Crystal; Symmetry; Case; experiment; Method; Remark; Result
tetragonal CaHMgN; No. 119; in the CaMgNF lattice; -; DFT (r2SCAN); -; "mean distance to the nearest neighbour 2.253 Å; mean distance from the H site to its 4 nearest neighbours 2.331 Å"
monoclinic GeSiW; No. 8; -; -; DFT (r2SCAN); -; volume 14.2 Å³/atom
Li2MnTa3O8; R3m; -; -; hybrid DFT (HSE06); -; largest spin moment on one atom 4.415 μB
rhombohedral ordered In₀.₅Ga₀.₅Te; No. 160; -; -; PBE+D4; without LO-TO splitting; highest zone-center phonon frequency 248 cm-1
cubic Au₂TlY; No. 225; -; -; DFT (r2SCAN); -; lowest optical phonon at the zone centre (negative if imaginary) 67.26 cm⁻¹
CdHgZn3S5; R3m; -2.25% biaxial strain in the (11-20) plane; -; DFT-PBEsol; -; "lattice constant c 47.57 Å; density 5.288 g/cm³; mean distance to the nearest neighbour 2.351 Å; shortest distance from Zn to its first shell of neighbours 2.292 Å; longest distance from Zn to its first shell of neighbours 2.365 Å; strain normal to the (11-20) plane 2.451 %"
Pb2SSe; Amm2; -; -; rev-vdW-DF2; -; volume 27.4 Å³/atom
Au3InBi; P2/m; -2% biaxial strain in the (001) plane; -; DFT-PBEsol; -; "longest distance from Au to its first shell of neighbours 3.542 Å; strain normal to the (001) plane 3.242 %"
chalcopyrite As₂BeSi; -; -; -; PBE+D2; -; hole mass (harmonic mean over directions) 0.218 m_e
rhombohedral AlInO₃; No. 161; +1% biaxial strain parallel to (112̄0), zero out-of-plane strain; -; BLYP+D3; -; mean electron effective mass 0.29 m_e
CdHgTe2; R3m; +4.5% uniaxial strain along [0001], other dimensions held; -; Stillinger-Weber (force field); -; "energy relative to the unstrained cell 14.33 meV/atom; uniaxial stress, positive in tension 2.942 GPa"
w-boron nitride; -; -; BN (hexagonal, P63/mmc): band gap = 6.0 eV (direct); GW (G0W0@PBE); -; calculated band gap 6.82 eV